[r2SCAN+rVV10] cubic C (100)/tetragonal MoO2 (001) (remark: this method missed its lab check): bulk static dielectric constant of the film material along the film normal = 5.79, ion-clamped dielectric constant of the film's bulk crystal perpendicular to the film plane = 5.79